* reaction Ru(EtCp)2* → Ru(EtCp)* + (EtCp)* on Ru(0001) precovered with 0.6 (EtCp) per nm², supercell area of 1.59 nm²: r2SCAN+rVV10//rev-vdW-DF2 (remark: the same calculation in rev-vdW-DF2 missed its lab check on clean surfaces' barriers; DFT didn't follow the whole path) activation barrier from the adsorbed reactant 1.37 eV